1. Fe2IrAl3(1 1 0) (P4/mmm, no. 123), 8.2 Å film: HSE03 (remark: doubtful: it includes the strain energy of another functional's geometry) surface energy 1.5 J/m²
2. Ti2RuAu (P4/mmm, no. 123): DFT (PBEsol) density of states within about 0.4 eV of the Fermi level 0.956 states/eV per atom